DFT results

formula & symmetry & case & theory & remark & result \\
\hline
cubic cobalt monosilicide & P2$_{1}$3 & Ga-on-Si substitution & PBEsol + defect scattering theory & not checked against measurements; only the initial slope, as a whole at.% may add far less & residual resistivity in the dilute limit 51.8 μΩ cm per at.% \\
a free-standing (111) film of 5 cation layers cut from polar orthorhombic (Pca21) HfO2 & - & polar axis c, at +3% biaxial strain, with 1 × (OH⁻ added on the positive face and H⁺ added on the negative face) per 48 Å² cell & r2SCAN+rVV10 & not checked against measurements; sensitive to the arrangement of H; the k-mesh can miss a band edge & ionisation energy (polarization's positive face) 6.91 eV; ionisation energy (polarization's negative face) 6.04 eV; electron affinity (polarization's positive face) 2.37 eV; electron affinity (polarization's negative face) 1.49 eV; theoretical band gap (counting any surface states) 4.5 eV \\